We ran DFT (r2SCAN) on the (01-12) CaTiO<sub>3</sub> surface [R-3] and found that its E<sub>surf</sub> is 0.95 J m-2.

We ran r2SCAN+U on the (100) surface of NaCuO2 [Amm2] and found that its E<sub>surf</sub> is 0.90 J m-2.

When Na<sub>2</sub>AgSb [Cmcm] is calculated with hybrid DFT (HSE06), the calculated smallest direct gap is 1.15 eV.

When the (110) Al<sub>2</sub>CO surface [I-42d] is calculated with DFT (r2SCAN), the E<sub>surf</sub> is 2.05 J m-2.

We ran optB86b-vdW on Y<sub>2</sub>Te<sub>3</sub> [Cmcm] and found that its density ρ is 5.89 g/cm³, its energy above the lowest-energy combination of other phases is 39 meV atom⁻¹ and its DOS at E<sub>F</sub> is 0.02 per eV per atom.

When Sc<sub>3</sub>CoGa<sub>11</sub> [P4/mmm] (spin-orbit: if heavy) is calculated with DFT (r2SCAN), the minimum eigenvalue of the electron-phonon resistivity tensor ρ<sub>e</sub>-ph at room temperature is 14.82 μΩ-cm, the electrical resistivity anisotropy ratio (max/min) is 3.38, the ρ<sub>ph</sub>(77 K) from Ziman's formula (r2SCAN, with any SOC correction) is 2.88 μΩ-cm, the d ln ρ<sub>e</sub>-ph/dT at room temperature (r2SCAN, SOC-corrected where applicable) is 0.366 % per K, the Drude relaxation time at room temperature (r2SCAN, with any spin-orbit correction) is 10.5 fs and the ω<sub>p</sub> (r2SCAN + SOC correction, if any) is 4.90 eV.

We ran DFT (r2SCAN) on the (010) GdTaO<sub>3</sub> surface [Amm2] (remark: may be polar) and found that its E<sub>surf</sub> is 1.80 J m-2.

When stannite-type Cu<sub>2</sub>ZnSiTe<sub>4</sub> (temperature: 600, bands: hse06, carriers: holes, doping: 19) is calculated with AMSET without the carriers' screening of phonons (r2SCAN's bands fitted to HSE06's, with spin-orbit coupling), the μ<sub>h</sub> (AMSET, 600 K) is 122 cm²/(V s), the AMSET-calculated p-type mobility at 600 K along the axis with the second-highest mobility is 118 cm²/(V s), the POP share of the total hole scattering rate at 600 K (pure crystal) is 91 %, the hole POP scattering rate at 600 K (undoped crystal) is 29.1 per ps, the AMSET carrier mobility at a p-type doping level of 10¹⁹ cm⁻³ and T = 600 K is 87 cm²/(V s) and the AMSET electrical conductivity at 600 K for a hole concentration of 10¹⁹ cm⁻³ is 139 S/cm.